Computed values

At the MACE-MPA-0 (machine-learned potential) level, KAlRu2O6 in Imm2 (-1% biaxial strain in the (001) plane) shows an energy relative to the unstrained cell of 1.740 meV/atom and a mean in-plane stress, positive in tension of -2.514 GPa.

According to GW (G0W0 from PBE), lanthanum yttrium oxide in P3m1 has a calculated band gap of 5.68 eV.

According to PBE, TaMoPt4Si6 in Pm (-1.6% uniaxial strain along [001]) has a density of states within about 0.4 eV of the Fermi level of 0.223 states/eV per atom, an energy relative to the unstrained cell of 3.088 meV/atom and a uniaxial stress, positive in tension of -4.046 GPa.

According to CHGNet 0.3.0 (machine-learned potential), LiTi₈O₁₃ in R3̄ (at 8 GPa) has a volume of 10.4 Å³/atom.